First-principles data

Q: What does r2SCAN give for Sc_i in amorphous Si$_2$N$_2$O (q = +3, ensemble mean over amorphous models, lowest-energy site in each) (remark: this method missed its lab check; a learned potential made the glass; the guest binds to a flaw of the glass in some cells)?
A: The distance from Sc to its nearest atom is 1.93 Å.